First-principles data

1. hydroxylated monoclinic HfO2(-111), with 2.3 terminal OH, 2.3 bridging OH and 2.3 H2O per nm², one impact of a neutral 50 eV Ar atom, incident along the normal, on a line that passes 1.16 Å from H 0.2 Å above the top and 1.18 Å from O 0.3 Å below the top, slab at 0 K, at the moment of the greatest force on the projectile: r²SCAN+rVV10 on r²SCAN geometries (remark: not checked against measurements; one trajectory, not a mean) potential energy change ΔE<sub>pot</sub> from the resting slab and far-off projectile 27.86 eV
2. Si(100)-2×1 fully covered by Br-Si-Si-Br dimers, one impact of a neutral 25 eV He atom, incident along the normal, aimed at a point 0.1 Å from the highest Si atom, on a line that passes 0.77 Å from Br 2.1 Å above the top and 0.10 Å from Si at the top, slab at 0 K, at the moment of the greatest force on the projectile: r2SCAN meta-GGA (remark: not checked against measurements; one trajectory, not a mean) potential energy change ΔE<sub>pot</sub> from the resting slab and far-off projectile 14.27 eV
3. α-quartz SiO2(0001) with 9.7 geminal silanols per nm², after adding 2.8 HF per nm², one impact of a neutral 25 eV Ar atom, incident along the normal, on a line that passes 1.49 Å from H 2.4 Å above the top and 1.65 Å from O 1.6 Å above the top, slab at 0 K, at the moment of the greatest force on the projectile: PBEsol on r²SCAN geometries (remark: not checked against measurements; one trajectory, not a mean) potential energy change ΔE<sub>pot</sub> from the resting slab and far-off projectile 8.76 eV
4. clean TiN(100), one impact of a neutral 25 eV Ar atom, incident along the normal, on a line that passes 1.08 Å from N at the top and 1.12 Å from Ti 0.2 Å below the top, slab at 0 K, at the moment of the greatest force on the projectile: PBEsol on r²SCAN geometries (remark: not checked against measurements; one trajectory, not a mean) potential energy change ΔE<sub>pot</sub> from the resting slab and far-off projectile 12.86 eV